| Formula | Space group | Method | Compression modulus [GPa] |
|---|---|---|---|
| orthorhombic SnCuBaSb | Cmcm, #63 | PBEsol | 54 |